DFT results

the gas-phase dissociative electron attachment e⁻ + GeHF2 → GeHF⁻ + F by PBE0-D3(BJ)//ωB97X-D3(BJ) (remark: not checked against measurements) => thermochemical threshold at 0 K 2.81 eV
gas-phase dissociative ionization e⁻ + AlMe(OSiH3) → AlMe + SiH3O⁺ (rearranged) + 2 e⁻ by CCSD(T)//ωB97X-D3(BJ) (remark: not checked against measurements) => thermochemical threshold at 0 K 10.44 eV
gas-phase dissociative ionization e⁻ + SiH3(CH2SiMe3) → SiH2(CH2SiMe3)⁺ (rearranged) + H + 2 e⁻ by r²SCAN-D4//ωB97X-D3(BJ) (remark: not checked against measurements) => thermochemical threshold at 0 K 9.89 eV
dissociative electron attachment to gas-phase TaO(OH)3 yielding Ta(OH)3⁻ + O by PBE0-D3(BJ)//ωB97X-D3(BJ) (remark: not checked against measurements) => thermochemical threshold at 0 K 7.99 eV
the gas-phase ion-pair formation e⁻ + HfCl2Br → HfClBr⁺ + Cl⁻ + e⁻ by ωB97M-V//ωB97X-D3(BJ) (remark: not checked against measurements) => thermochemical threshold at 0 K 9.08 eV
gas-phase dissociative electron attachment e⁻ + ClO3F → ClO2F⁻ (much stretched) + O by B2GP-PLYP-D3(BJ)//ωB97X-D3(BJ) (remark: not checked against measurements) => thermochemical threshold at 0 K -0.43 eV
gas-phase dissociative ionization e⁻ + MoCp(OH) → MoCp + OH⁺ + 2 e⁻ by B2GP-PLYP-D3(BJ)//ωB97X-D3(BJ) (remark: not checked against measurements) => thermochemical threshold at 0 K 18.45 eV
gas-phase dissociative ionization e⁻ + Co(EtCp)H → Co(EtCp)⁺ + H + 2 e⁻ by ωB97M-V//ωB97X-D3(BJ) (remark: not checked against measurements) => thermochemical threshold at 0 K 9.53 eV